First-principles data

We ran PBE0-D3(BJ)//ωB97X-D3(BJ) on gaseous SnFCl (name: chlorofluorotin) (remark: not checked against measurements) and found that its VIE is 10.52 eV, its adiabatic ionisation potential (AIP) is 10.32 eV, its vertical EA is 1.19 eV, its adiabatic electron affinity (AEA) is 1.38 eV and its E(neutral) − E(anion) at the anion's equilibrium geometry is 1.52 eV.
When the aqueous conversion of [Al(C2H4NO2)(OH)(H2O)3]⁺ (octahedral, singlet, ligand bound by 1 amine N and 1 carboxyl O) to [Al(C2H5NO2)(OH)2(H2O)3]⁺ (octahedral, singlet, ligand bound by 1 carboxyl O, protonated at amine N) (balanced by liquid water; ligand, in any protonation state: glycinate) is calculated with PBE0-D3(BJ)/SMD//B3LYP-D4 with no outer waters (remark: not checked against measurements), the standard-state Gibbs free energy change (25 °C) is 22.6 kJ mol⁻¹.
We ran r2SCAN+rVV10 on ZrCl$_4$ on dehydrated amorphous SiO$_2$ with strained, exposed Si and 1.4 free OH/nm² (intact molecule, surface coverage 0.69 nm^-2) (remark: one small patch, and a learned potential made the glass; the surface is metastable, as it has a lower form; at best metastable, as a reacted form is lower in r2SCAN+rVV10) and found that its energy cost of deforming the surface to its adsorbed geometry is 0.10 eV, its adsorbate distortion energy is 0.32 eV, its interaction energy of the deformed adsorbate and surface is -1.50 eV, its nonlocal correlation contribution to the adsorption energy (dispersion) is -0.43 eV, its adsorption-induced change in zero-point energy is 0.02 eV and its maximum harmonic frequency of the adsorbate is 407 cm⁻¹.
We ran scalar-relativistic ωB97M-V on a homonuclear pair of neutral antimony atoms in isolation (lowest potential curve found, separated-atom asymptote set to zero) (remark: not checked against measurements) and found that its V(r = 2.4 Å) is -2.482 eV.
When AlMe3 adsorbed on hydroxylated monoclinic HfO2(001), with 7.6 bridging OH per nm² (intact molecule, surface coverage 0.95 nm^-2) is calculated with r2SCAN+rVV10, the net Bader charge of the adsorbate is 0.10 e and the vacuum-level change caused by the adsorbate is 0.16 eV.
We ran LAK on r2SCAN geometries on an O atom (neighbours Zn at 1.90 Å (which has 4 O), Zn at 1.94 Å (4 O), Zn at 1.98 Å (4 O), In at 2.12 Å (4 O); 2.99 Å from the defect) at an O vacancy (charge +1; the missing O was bonded to 3 In; nearest metals In at 1.9 Å, In at 2.0 Å, In at 2.2 Å, Zn at 3.1 Å and In at 3.2 Å) in a-InGaZnO$_4$ (remark: a learned potential made the glass; it may ionize in a larger cell; this form is never the stable one in HSE06) and found that its site-projected s spin magnetisation (PAW sphere) is 0.008 electrons and its atomic p spin population (PAW sphere) is 0.069 electrons.
When a lone platinum adatom on otherwise adsorbate-free β-Si$_3$N$_4$(0001) is calculated with transition-state theory on r2SCAN+rVV10 (remark: this method missed its lab check on barriers; the surface is metastable, as it has a lower form), the per-path rate constant for hopping in the lowest-barrier direction at 25 °C is 7.3e-27 s⁻¹, the per-path rate constant for hopping in the lowest-barrier direction at 100 °C is 4.4e-19 s⁻¹, the per-path rate constant for hopping in the lowest-barrier direction at 250 °C is 3.2e-10 s⁻¹ and the per-path rate constant for hopping in the lowest-barrier direction at 400 °C is 2.7e-05 s⁻¹.
We ran transition-state theory on r2SCAN+rVV10 on the reaction MoO2(acac)2 → C10H13MoO6* + H* (by C-H scission; MoO2(acac)2 = bis(acetylacetonato)dioxomolybdenum) at a full inhibitor layer of acetic acid (bound by AcOH → C2H3O* + O* + ½ H2; 3.9 per nm²) on clean (110) surface of molybdenum (lateral cell area 1.54 nm², under 10 Pa of gas) (remark: not checked against measurements; with estimated vibrations) and found that its lg(A/s⁻¹) for the forward reaction of the adsorbed reactant, T = 250 °C is 13.1 and its log k (base 10, k in s⁻¹) for the surface reaction from the adsorbed state at 250 °C is -21.5.